Computed values

formula	symmetry	case	functional	remark	²⁹Si Fermi contact term [MHz]	silicon-29 dipolar hyperfine coupling constant (A∥ − A_iso)/2 [MHz]
diamond cubic Si	Fd-3m	Pt on Si's site next to interstitial Li, charge 0, spin 1/2, about C1 symmetry, nucleus: Si with 3 Si at 2.35 to 2.38 Å, 1 Pt at 2.36 Å and 1 Li at 2.67 Å, 2.36 Å from the atom with the most spin	HSE06	the ground state is unsure; the isotropic part lacks core polarization	-104	-19.9
3C-SiC	F-43m, No. 216	Zn atom occupying a Si lattice site, 3C polytype, charge 0, spin 1, about C3v symmetry, nucleus: Si with 4 C at 1.84 to 1.90 Å, 3.74 Å from the atom with the most spin, mean of 3 alike	HSE06	the isotropic part lacks core polarization	-1.28	-0.65